MgNb2O6 (space group C2, #5) by PBEsol -> shear modulus 36 GPa, Young's modulus 96 GPa